Ga2SeS (P-3m1) by rev-vdW-DF2 => formation energy -0.61 eV per atom
Er₂OS₂ (P2₁/c, No. 14) by HSE06 hybrid DFT => formation energy -2.86 eV per atom
TiCuAl (Imma, No. 74) by r2SCAN meta-GGA => formation energy -0.39 eV per atom
Pd₃Se₄ (Cmcm, No. 63) by r2SCAN meta-GGA => formation energy -0.31 eV per atom
ZrTaC₂ (I4₁/amd, No. 141) by r2SCAN+rVV10 => formation energy -0.90 eV per atom
C15 ScAl₂ (Fd-3m, No. 227) by r2SCAN meta-GGA => formation energy -0.53 eV per atom [measured: formation enthalpy -141.6 kJ/mol, or -0.4892 eV/atom (reaction calorimetry)]
LaRh₂Ge (Cmcm, No. 63) by r2SCAN meta-GGA => formation energy -0.93 eV per atom
chalcopyrite BeSnAs₂ by r2SCAN meta-GGA => formation energy -0.25 eV per atom